First-principles data

Formula; Symmetry; System; Functional; Work function [eV]
hexagonal V2N; -; (11-21)-oriented surface; r2SCAN; 4.33
cubic Laves phase GdRh2; -; (100)-oriented surface; r2SCAN; 3.57
PbCdTe2; R-3m, rhombohedral; (10-14)-oriented surface; r2SCAN+rVV10; 4.59
Nd3Cu4Ge4; Immm; (114) surface; PBEsol; 3.77